DFT results

DFT-HSE06 run on orthorhombic TaLi3S4 (Pmn21, #31) finished: calculated smallest valence-to-conduction band separation at the same k-point = 3.96 eV
DFT-HSE06 run on cubic Tl3KF6 (Fm-3m, #225) finished: calculated smallest valence-to-conduction band separation at the same k-point = 5.61 eV, ρ_calc = 6.24 g/cm3, energy above the lowest-energy combination of other phases = 38 meV atom⁻¹
DFT-PBE run on tetragonal potassium tetrafluoroaluminate (I41/a, #88) finished: calculated smallest valence-to-conduction band separation at the same k-point = 7.00 eV
DFT-r2SCAN run on rhombohedral FeMoS3O12 (R3, #146) finished: calculated smallest valence-to-conduction band separation at the same k-point = 0.20 eV
DFT-r2SCAN run on cubic germanium tetrachloride (I-43m, #217) finished: calculated smallest valence-to-conduction band separation at the same k-point = 4.91 eV
DFT-PBE run on cubic vacancy-ordered double perovskite rubidium hexaiodotellurate finished: calculated smallest valence-to-conduction band separation at the same k-point = 1.66 eV
r2SCAN+U run on rhombohedral cobalt(II) hexafluorosilicate (R-3, #148) finished: calculated smallest valence-to-conduction band separation at the same k-point = 4.12 eV
DFT-r2SCAN run on trigonal Ir2MgP2 (P3121, #152) finished: calculated smallest valence-to-conduction band separation at the same k-point = 0.36 eV
r2SCANh run on orthorhombic LaCa2H7 (Imm2, #44) finished: calculated smallest valence-to-conduction band separation at the same k-point = 2.28 eV, ρ_calc = 3.03 g/cm3, energy above the lowest-energy combination of other phases = 24 meV atom⁻¹
HSEsol run on orthorhombic GaCu3Rb2Te4 (C222, #21) finished: calculated smallest valence-to-conduction band separation at the same k-point = 1.14 eV, ρ_calc = 5.73 g/cm3, energy above the lowest-energy combination of other phases = 12 meV atom⁻¹
r2SCAN+rVV10 run on KMnBr3 (Pnma) finished: calculated smallest valence-to-conduction band separation at the same k-point = 3.25 eV
DFT-HSE06 run on orthorhombic HfLu2O4S (Cmc21, #36) finished: calculated smallest valence-to-conduction band separation at the same k-point = 4.70 eV
DFT-PBE run on Cd2B2O5 (P-1) finished: calculated smallest valence-to-conduction band separation at the same k-point = 2.50 eV
r2SCAN+rVV10 run on triclinic Ru3RbO6 (P-1, #2) finished: calculated smallest valence-to-conduction band separation at the same k-point = 0.25 eV
r2SCAN+rVV10 run on trigonal AlNaS2 (P-3m1, #164) finished: calculated smallest valence-to-conduction band separation at the same k-point = 3.77 eV
DFT-HSE06 run on rhombohedral BaPb2C2O6F2 (R-3m, #166) finished: calculated smallest valence-to-conduction band separation at the same k-point = 5.45 eV
DFT-r2SCAN run on orthorhombic Hg4SO4 (C222, #21) finished: calculated smallest valence-to-conduction band separation at the same k-point = 1.41 eV
DFT-r2SCAN run on AgBe2AlO4 (P-3m1) finished: calculated smallest valence-to-conduction band separation at the same k-point = 3.33 eV
DFT-HSE06 run on orthorhombic Fe2BiAcO6 (Pmc21, #26) finished: calculated smallest valence-to-conduction band separation at the same k-point = 3.88 eV
DFT-HSE06 run on orthorhombic HfNaF5 (Fmm2, #42) finished: calculated smallest valence-to-conduction band separation at the same k-point = 8.18 eV, ρ_calc = 4.73 g/cm3, energy above the lowest-energy combination of other phases = 114 meV atom⁻¹
DFT-HSE06 run on triclinic NbZrI5 (P-1, #2) finished: calculated smallest valence-to-conduction band separation at the same k-point = 1.60 eV
DFT-r2SCAN run on monoclinic Nd2O4 (C2/m, #12) (remark: 4f levels left out) finished: calculated smallest valence-to-conduction band separation at the same k-point = 4.31 eV
HSEsol run on tetragonal CdKP (P4/nmm, #129) finished: calculated smallest valence-to-conduction band separation at the same k-point = 1.27 eV, ρ_calc = 4.04 g/cm3, energy above the lowest-energy combination of other phases = -86 meV atom⁻¹
DFT-r2SCAN run on Cs2RbCrF6 (Fm-3m) finished: calculated smallest valence-to-conduction band separation at the same k-point = 3.71 eV